Simulation summary

A Zn atom (bonded to 4 O; 3.24 Å from the defect) at interstitial H (charge -1; as a hydroxyl; nearest metals Ga at 2.2 Å, Zn at 2.4 Å, In at 2.7 Å, Ga at 2.8 Å and Zn at 2.9 Å) in underdense amorphous InGaZnO$_{4}$ of density 5.53 g/cm³ was studied in LAK on r²SCAN geometries (remark: such values missed their lab check; a learned potential made the glass; metals trap two of the electrons, and in HSE06 such forms are almost never as stable as charge +1; includes a lasting rearrangement of the glass), where its ⁶⁷Zn C_Q equals -21.7 MHz.